- Zr3Si2 contact to Si (001), with interfacial In: r2SCAN interfacial energy 0.94 J/m^2